According to RPBE//r²SCAN+rVV10, the removal of one surface atom as H2O(g) on initially bare anatase TiO2(101), after adsorbing 7.8 HCl per nm² (1.16 nm² cell) (remark: not checked against measurements; an upper bound) has a removal energy (at the easiest site found, with any ligands taken from the surface) of 0.30 eV. According to ωB97X-D3(BJ), gaseous RuBr(CO)4 (name: bromotetracarbonylruthenium) has a Ru-Br distance of 2.494 Å, a shortest Ru-C distance (center to ligand) of 1.904 Å, a longest Ru-C distance (center to ligand) of 1.967 Å, a smallest Br-Ru-C angle of 85 degrees, a largest Br-Ru-C angle of 163 degrees and a smallest C-Ru-C angle of 93 degrees. According to DFT (r2SCAN), an O atom (neighbours Ga at 1.82 Å (which has 4 O), In at 2.21 Å (4 O), In at 2.24 Å (6 O); 4.9 Å from the defect) at an O vacancy holding one H (charge 0; as H on metal; the missing O was bonded to 1 In and 2 Ga; nearest metals Ga at 1.9 Å, Ga at 1.9 Å, Zn at 3.0 Å, Ga at 3.1 Å and Ga at 3.2 Å) in a-InGaZnO (In:Ga:Zn = 1:2:1) (remark: not checked against measurements; a learned potential made the glass; this form is never the stable one in HSE06) has an isotropic ¹⁷O hyperfine coupling of -61.0 MHz, a principal ¹⁷O hyperfine value (smallest in size) of -51.5 MHz, a principal ¹⁷O hyperfine value (middle in size) of -51.7 MHz and a principal ¹⁷O hyperfine value (largest in size) of -79.7 MHz. According to scalar-relativistic ωB97M-V, an isolated pair of neutral Be and Cs atoms (lowest electronic state found, head-on collision, by centre-of-mass energy) (remark: not checked against measurements) has a distance of closest approach (at 1 eV) of 2.494 Å, a distance of closest approach (at 3 eV) of 2.048 Å, a distance of closest approach (at 10 eV) of 1.539 Å, a distance of closest approach (at 30 eV) of 1.208 Å, a distance of closest approach (at 100 eV) of 0.864 Å and a distance of closest approach (at 300 eV) of 0.607 Å. At the DFT (r2SCAN) level, an O atom (bonded to 2 In, 1 Ga and 1 Zn; 2.06 Å from the defect) at an O vacancy holding one H (charge -1; as H on metal; the missing O was bonded to 2 In, 1 Ga and 1 Zn; nearest metals In at 1.6 Å, In at 2.0 Å, Zn at 2.2 Å, Ga at 3.3 Å and Ga at 3.4 Å) in InGaZnO4 in the amorphous state (remark: not checked against measurements; a learned potential made the glass; metals trap two of the electrons, and in HSE06 such forms are almost never as stable as charge +1; without the cell's charged background, about 0.2 eV higher per unit of positive charge; with the core hole its sign may differ) shows an initial-state O 1s binding-energy shift (relative to its element's mean in the defect-free film) of -0.01 eV and an initial-state O 1s binding-energy shift (relative to the same atom without the defect) of -0.04 eV. According to DFT (r2SCAN), an extra Cu atom in amorphous W64B20N16 (relaxed from the largest voids, mean over sites) (remark: not checked against measurements; a learned potential made the glass) has a solution energy (against bulk Cu) of 0.89 eV. According to ωB97M-V//ωB97X-D3(BJ), the gas-phase dissociation CoCp(NH3)⁻ (in loosely held pieces) → Co(NH3) + Cp⁻ (remark: not checked against measurements; a structure keeps a stray imaginary mode; a ground state's spin is unsure; the ion is at best metastable; a dipole-bound anion wouldn't show in this basis) has a dissociation energy at 0 K of 1.21 eV. At the transition-state theory on HSE06-D3(BJ)//r²SCAN+rVV10 level, the reaction Ru(tmm)(CO)3 → Ru(tmm)(CO)2* + CO (Ru(tmm)(CO)3 = tricarbonyl(trimethylenemethane)ruthenium) at a full inhibitor layer of (dimethylamino)trimethylsilane (bound by SiMe3(NMe2) + H* → SiC3H9* + C2H7N; 2.7 per nm²), less one molecule per cell, on a-Al2O3 (7.2 OH/nm²) (1.11 nm² supercell, gas pressure 10 Pa) (remark: not checked against measurements; one patch of a glass that a learned potential made; the slab has a lower form; with estimated vibrations) shows a Arrhenius activation energy of the reaction from the adsorbed state (250 °C) of 1.79 eV, a log10 of the rate constant of the reaction from the adsorbed state in s⁻¹ (250 °C) of -4.2, a log10 of the reverse rate constant in s⁻¹ (250 °C) of 11.5 and a log10 of the reaction probability per collision (250 °C) of -15.0. At the DFT-PBEsol level, Cu on the Al site at the (112)[1-10] symmetric tilt grain boundary in θ-CuAl2 (1 antisite/0.83 nm²) (remark: not checked against measurements) shows a segregation energy from a substitutional site in bulk CuAl2 (negative if bound) (most stable site) of -0.75 eV. At the a collision-limit estimate on r²SCAN-D4//PBE0-D3(BJ) level, the gas-phase reaction TiCl3(NHiPr) → TiCl3 + NHiPr (remark: not checked against measurements) shows a log10 of an upper bound on the high-pressure rate constant in s⁻¹ (200 °C) of -16.9, a log10 of an upper bound on the high-pressure rate constant in s⁻¹ (300 °C) of -10.5 and a log10 of an upper bound on the high-pressure rate constant in s⁻¹ (400 °C) of -6.0. At the harmonic transition-state theory on r²SCAN+rVV10//rev-vdW-DF2 level, the decomposition of chemisorbed or physisorbed CH3CHCH2 to surface-bound CH3CHCH and H on Co/Si-terminated CoSi(100) (remark: the same calculation in rev-vdW-DF2 missed its lab check on barriers; the slab's lower magnetic state isn't used) shows a log10 of the forward rate constant in s⁻¹ (200 °C) of 3.6, a log10 of the forward rate constant in s⁻¹ (300 °C) of 5.2, a log10 of the forward rate constant in s⁻¹ (400 °C) of 6.3, a log10 of the backward rate constant in s⁻¹ (300 °C, per site at unit coverages) of 5.2 and a log10 of the reaction probability per collision from the gas (300 °C) of -0.2. According to hybrid DFT (HSE06), the oxygen vacancy with added hydrogen near the interface between Si4O5N2 and (001) silicon (0.3 angstroms inside the Si4O5N2 (amorphous) from interface 1) (remark: one site in one model; not checked against measurements) has a passivation reaction energy (negative if exothermic) exchanging atoms with H2 molecules (Fermi level at mid-gap of Si) of 0.28 eV. At the optB88-vdW//rev-vdW-DF2 level, PZr2 [Cmmm] (remark: not checked against measurements) shows a formation energy (from solid Zr and black phosphorus) of -1.11 eV/atom. According to DFT (LDA), the polar Pca2₁ phase of HfO2 with 6.25 cat.% Cd and compensating vacancies on 3.12% of O sites (stress-free, single Hf30Cd2O62 special quasirandom structure, collective polarization reversal through the Pbcm intermediate with oxygen crossing the cation planes) (remark: the same calculation in r2SCAN+rVV10 missed its lab check; real films switch at far lower fields) has an intrinsic coercive field from the path's steepest slope (forward) of 20.5 MV/cm and an intrinsic coercive field from the path's steepest slope (backward) of 20.3 MV/cm. At the PBE0-D3(BJ)/SMD//B3LYP-D4 with no outer waters level, the aqueous conversion of [Ta(C2H4O2)(OH)3(H2O)] (distorted octahedral, singlet, ligand bound by 2 alcohol O) to [Ta(C2H5O2)(OH)4(H2O)] (octahedral, singlet, ligand bound by 1 alcohol O, protonated at alcohol O) (balanced by liquid water; ligand, in any protonation state: ethylene glycol) (remark: not checked against measurements) shows a standard Gibbs energy change at 25 °C of 15.6 kJ/mol. At the r²SCAN+rVV10 on rescaled r²SCAN geometries level, Br bound to a monovacancy in Mo [Im-3m] (vacancies in thermal equilibrium, HBr and H2 partial pressures of 1 bar each, neglecting compound formation) (remark: not checked against measurements) shows a log10 of the solubility in Br atoms per host atom (100 °C) of -56.1, a log10 of the solubility in Br atoms per host atom (400 °C) of -33.0 and a log10 of the solubility in Br atoms per host atom (800 °C) of -22.2.